Calculated properties

We ran transition-state theory on HSE06-D3(BJ)//r2SCAN+rVV10 on the reaction N-H* + HfCp(NMe2)3 → N-Hf(NMe2)3* + CpH (HfCp(NMe2)3 = (cyclopentadienyl)tris(dimethylamido)hafnium) on (101) surface of α-cristobalite SiO2 at a coverage of 4.9 NH2 nm⁻² (cell footprint 1.63 nm², gas pressure set to 10 Pa) (remark: r2SCAN+rVV10 missed its lab check on sticking probabilities; a higher saddle may lie on the way; a lower path may exist; the slab has a lower form; the surface is metastable, as it has a lower form; with estimated vibrations) and found that its log10 k_fwd (k_fwd in s⁻¹, adsorbed reactant) at 250 °C is -5.0.
We ran transition-state theory on rev-vdW-DF2//r2SCAN+rVV10 on the reaction O-H* + HfCpCl3 → O-Hf(C5H5)Cl2* + HCl (HfCpCl3 = trichloro(cyclopentadienyl)hafnium) at a full inhibitor layer of aniline (bound by aniline + OH* → C6H6N* + H2O; 4.2 per nm²), less one molecule per cell, on amorphous HfO2 with 6.7 OH/nm² (cell footprint 1.19 nm², gas pressure set to 10 Pa) (remark: not checked against measurements; from a constrained structure, not a true saddle; one patch of a glass that a learned potential made; the true top may be higher; with estimated vibrations) and found that its log10 k_fwd (k_fwd in s⁻¹, adsorbed reactant) at 250 °C is 1.0.
We ran transition-state theory on optB88-vdW//r2SCAN+rVV10 on the reaction Ru(PhEt)(Et-chd) → Ru(PhEt)* + Et-chd* (Ru(PhEt)(Et-chd) = (1-ethyl-1,4-cyclohexadiene)(ethylbenzene)ruthenium) at a full inhibitor layer of acetic acid (bound by AcOH → C2H3O2* + ½ H2; 6.7 per nm²) on Cu(111) (clean surface) (cell footprint 1.48 nm², gas pressure set to 10 Pa) (remark: not checked against measurements; a surface atom is drawn up, over an unknown barrier; from a constrained structure, not a true saddle; with estimated vibrations) and found that its log10 k_fwd (k_fwd in s⁻¹, adsorbed reactant) at 250 °C is -7.8.
When the reaction Ru(tmm)(CO)3 → Ru(tmm)(CO)2* + CO* (Ru(tmm)(CO)3 = tricarbonyl(trimethylenemethane)ruthenium) at a full inhibitor layer of diethyl sulfide (bound by Et2S → C2H5S* + C2H5*; 2.2 per nm²) on clean (100)-oriented TiN surface (cell footprint 1.78 nm², gas pressure set to 10 Pa) is calculated with transition-state theory on rev-vdW-DF2//r2SCAN+rVV10 (remark: not checked against measurements; a higher saddle may lie on the way; an unconfirmed saddle; its electronic state is in doubt; other bonds change too; with estimated vibrations), the log10 k_fwd (k_fwd in s⁻¹, adsorbed reactant) at 250 °C is -7.2.
We ran transition-state theory on optB88-vdW//r2SCAN+rVV10 on the reaction Ru(acac)3 → Ru(acac)2* + acac* (Ru(acac)3 = tris(acetylacetonato)ruthenium) at a full inhibitor layer of acetic acid (bound by AcOH → C2H3O2* + ½ H2; 7.6 per nm²) on Ru(0001) (clean surface) (cell footprint 1.57 nm², gas pressure set to 10 Pa) (remark: not checked against measurements; a surface atom is drawn up, over an unknown barrier; from a constrained structure, not a true saddle; with estimated vibrations) and found that its log10 k_fwd (k_fwd in s⁻¹, adsorbed reactant) at 250 °C is -41.8.
We ran transition-state theory on rev-vdW-DF2//r2SCAN+rVV10 on the reaction MoO2Cl2 → MoO2Cl2* (between the inhibitors) at a full inhibitor layer of ethanol (bound by EtOH → C2H5O* + ½ H2; 6.7 per nm²), less one molecule per cell, on W(110) (clean surface) (cell footprint 1.48 nm², gas pressure set to 10 Pa) (remark: not checked against measurements; from a constrained structure, not a true saddle; the adsorbed precursor is ionized, so this holds only at about one per cell; the inhibitors move aside, over an unknown barrier; the reference layer relaxed to a lower form; the top may be a constrained point on the way into the layer; with estimated vibrations) and found that its log10 k_fwd (k_fwd in s⁻¹, adsorbed reactant) at 400 °C is 7.5.
We ran transition-state theory on rev-vdW-DF2//r2SCAN+rVV10 on the reaction [C5H7O2]* + Hf(NMe2)4 → NMe2* + [C5H7O2]Hf(NMe2)3* (Hf(NMe2)4 = tetrakis(dimethylamido)hafnium) at a full inhibitor layer of acetylacetone (enol) (bound by Hacac + OH* → C5H7O2* + H2O; 3.6 per nm²) on amorphous Al2O3 with 7.2 OH/nm² (cell footprint 1.11 nm², gas pressure set to 10 Pa) (remark: not checked against measurements; from a constrained structure, not a true saddle; one patch of a glass that a learned potential made; the slab has a lower form; the top may be a constrained point on the way into the layer; with estimated vibrations) and found that its log10 k_fwd (k_fwd in s⁻¹, adsorbed reactant) at 250 °C is -9.5.
We ran transition-state theory on HSE06-D3(BJ)//r2SCAN+rVV10 on the reaction Si3H8 → SiH2(SiH3)* + SiH3* on buckled-dimer p(2×2) phase of the clean Si0.5Ge0.5 (100) face (cell footprint 1.22 nm², gas pressure set to 10 Pa) (remark: r2SCAN+rVV10 missed its lab check on sticking probabilities; a higher saddle may lie on the way; a lower path may exist; an unconfirmed saddle; one random arrangement of the alloy; with estimated vibrations) and found that its log10 k_fwd (k_fwd in s⁻¹, adsorbed reactant) at 250 °C is 9.0.